Simulation summary

Calculations on Mn substituting for Ru at the basal ⟨a⟩ edge dislocation in Ru (P6_3/mmc) (Burgers vector 1/3⟨11-20⟩, line along ⟨1-100⟩, glide plane (0001), one defect per 9.3 Å of line) with DFT-PBEsol yield a distance from Mn to its nearest atom (at the core) of 2.43 Å, a Löwdin charge of Mn (at the core) of 0.36 e, a Hirshfeld moment of Mn (at the core) of 1.17 μB, a distance of its best site from the core's centre of 2.3 Å and an excess Voronoi volume of its best site in the clean core of -2.1 %. With DFT-PBEsol, we obtain for Mn on Au's site at the 1/2⟨110⟩ 60° dislocation in Au (Fm-3m) (Burgers vector 1/2⟨110⟩, line along ⟨110⟩, glide plane (111), one defect per 8.7 Å of line) a distance from Mn to its nearest atom (at the core) of 2.77 Å, a Löwdin charge of Mn (at the core) of 0.51 e, a Hirshfeld moment of Mn (at the core) of 3.97 μB, a distance of its best site from the core's centre of 6.4 Å and an excess Voronoi volume of its best site in the clean core of -0.7 %. Calculations on Mn substituting for Ru at the (110) antiphase boundary in RuAl (Pm-3m) (with a shift of 1/2[1-11], after sliding sideways from the ideal structure) with DFT-r2SCAN yield a distance from Mn to its nearest atom (on the site nearest the fault plane) of 2.615 Å, a distance from Mn to its nearest atom (far from the fault) of 2.671 Å and a relaxation volume (far from the fault) of 1.6 Å³. With DFT-PBEsol, we obtain for Mn solute substituting for Cu at the edge dislocation with Burgers vector 1/2⟨110⟩ in Cu (Fm-3m) (Burgers vector 1/2⟨110⟩, line along ⟨112⟩, glide plane (111), one defect per 8.7 Å of line) a distance from Mn to its nearest atom (in the bulk) of 2.54 Å, a Löwdin charge of Mn (in the bulk) of 0.20 e and a Hirshfeld moment of Mn (in the bulk) of 3.37 μB. Calculations on an added Mn atom in a-SiO2 (charge +3, mean over cells' lowest sites) with DFT-r2SCAN (remark: this method missed its lab check; a learned potential made the glass) yield a distance from Mn to its nearest atom of 1.84 Å. With DFT-PBEsol, we obtain for substitutional Mn on the Mo site at an edge dislocation with a ⟨100⟩ Burgers vector in Mo (Im-3m) (Burgers vector ⟨100⟩, line along ⟨011⟩, glide plane (011), one defect per 8.9 Å of line) a distance from Mn to its nearest atom (at the core) of 2.42 Å, a Löwdin charge of Mn (at the core) of 0.28 e, a distance of its best site from the core's centre of 1.7 Å and an excess Voronoi volume of its best site in the clean core of -6.2 %. With RPBE, we obtain for Mn on Ni's site at the 1/2⟨110⟩ edge dislocation in Ni (Fm-3m) (Burgers vector 1/2⟨110⟩, line along ⟨112⟩, glide plane (111), one defect per 8.7 Å of line) a distance from Mn to its nearest atom (at the core) of 2.45 Å, a Löwdin charge of Mn (at the core) of 0.35 e, a Hirshfeld moment of Mn (at the core) of 3.36 μB, a distance of its best site from the core's centre of 3.0 Å and an excess Voronoi volume of its best site in the clean core of 6.4 %. With DFT-PBEsol, we obtain for Ir-site Mn impurity at the 60° dislocation (b = 1/2⟨110⟩) in Ir (Fm-3m) (Burgers vector 1/2⟨110⟩, line along ⟨110⟩, glide plane (111), one defect per 8.1 Å of line) a distance from Mn to its nearest atom (in the bulk) of 2.68 Å, a Löwdin charge of Mn (in the bulk) of 0.41 e and a Hirshfeld moment of Mn (in the bulk) of 2.26 μB.